DFT results

Co2NiInC (No. 123) | r2SCAN meta-GGA | 400–700 nm absorption cross section per volume of a sphere in water in the small-particle limit 17 μm²/μm³ | 700–1350 nm absorption cross section per volume of a sphere in water in the small-particle limit 4.8 μm²/μm³
La4RuAu3 (No. 6), 99Ru Mössbauer parameters | r2SCAN meta-GGA | isomer shift (IS) at the Ru site relative to Ru metal -0.19 mm/s | Ru Mössbauer quadrupole coupling constant e²qQ -0.57 mm/s | EFG Vzz (Ru) -7.35 ×10²¹ V/m² | ηQ(Ru) 0.68